When Pt(Si) in A15 Cr3Si (1/8 substitution) is calculated with DFT-PBEsol, the DOS within ~0.4 eV of EF is 0.719 states/eV per atom. When Au2Pd5Te (I4/mmm, #139) is calculated with DFT-PBEsol, the enthalpy of formation is -0.2 eV/atom. We ran TM on a slab model of the (11-20) surface of Pd2AsTe (roughly 8 Å in thickness, outermost Te sites occupied by Se) and found that its workfunction is 5.0 eV. Experiment gives BaO (Fm-3m) an ionisation energy of 5 eV (photoemission threshold). We ran HISS on the (10-10) surface of NiAs-type BaO (P63/mmc) (13.0 Å film) and found that its VBM depth below vacuum is 2.8 eV. We ran r2SCAN+SOC on the Pt2GeSi2(100) surface (P2_1/m, #11) (11.9 Å thick film) and found that its workfunction is 4.7 eV. We ran DFT-HSE06 on Mo2MgCaO8 (P422, #89) and found that its electron effective mass m* is 1.76 mₑ. When Mo5Ta3 (I4/mmm, #139) is calculated with SevenNet-0 (machine-learned potential), the volume per atom is 17 Å³ per atom. When PdSi2 (Pnnm, #58) is calculated with MACE-MPA-0 (machine-learned potential), the volume per atom is 16 Å³ per atom.